Computed values

With HISS, we obtain for the In–vacancy complex (In_Hf–V_O) in monoclinic HfO2 (P21/c) (O sublattice position coordinated by 3 Hf atoms, mean separation 2.08 Å, total spin magnetization 0 μB (charge state +1), 1 μB (charge state 0)) (remark: one charge is never the lowest (negative U); the host also self-traps holes; such barriers missed their lab check, and real ones can be far lower) a classical capture barrier from the configuration-coordinate curves (hole capture at charge 0) of 1.76 eV and a Marcus capture barrier (hole capture at charge 0) of 1.47 eV.